{"formula": "weissbergite (TlSbS2)", "sg": "P-1", "case": "r2SCAN+rVV10 optimized structure", "xc": "r²SCAN with spin-orbit coupling", "remark": "by independent particles and with the shift to HSE06's gap", "high-frequency relative permittivity": 9.57, "measured": "electronic permittivity 10.732 (300 K, refractive index dispersion)"}